Computed values

crystal & theory & reaction enthalpy ΔH at T = 298 K [eV] \\
\hline
reaction MoO2I2(g) + 2 N2H4(g) → Mo(s) + 2 H2(g) + 2 N2(g) + 2 H2O(g) + 2 I(g) & CCSD(T) with measured sublimation enthalpies & -0.27 \\